Computed values

Task: estimate the LDA result for Co2CuAg in #25.
Answer: N(E) within ~0.4 eV of EF 1.127 states/eV per atom, spin polarization near EF -67.97 %, maximum spin magnetic moment on a single atom 1.585 μ_B and mixing energy relative to CoAg and CoCu in the P-6m2 structure 29.64 meV/atom

Q: What does r²SCAN give for a neutral Ca antisite on the Hf site in CaMgHf2P4 in #123 (64-atom simulation cell)?
A: The N(E) within ~0.4 eV of EF is 0.252 states/eV per atom.

Q: What does GGA-PBE give for In substituting for Sn in ζ′-Au5Sn (1 out of 4)?
A: The N(E) within ~0.4 eV of EF is 0.294 states/eV per atom.

Q: What does GGA-PBEsol give for WMoCSi in P3m1?
A: The N(E) within ~0.4 eV of EF is 0.427 states/eV per atom.

Q: What does LDA give for ordered Al0.75In1.25NP in #8?
A: The N(E) within ~0.4 eV of EF is 0.095 states/eV per atom and the mixing energy relative to Al2NP and In2NP in the R3m structure is -9.216 meV/atom.

Task: estimate the optB88-vdW result for Sn substituting for Si in PdSi in P213 (1 in 16).
Answer: N(E) within ~0.4 eV of EF 0.362 states/eV per atom

Q: What does GGA-PBEsol give for Ag substituting for Ni in CaNiZnP2 in I-4m2 (1 in 5)?
A: The N(E) within ~0.4 eV of EF is 0.388 states/eV per atom.

Q: What does r²SCAN give for PdNiSi2 in #26?
A: The N(E) within ~0.4 eV of EF is 0.268 states/eV per atom.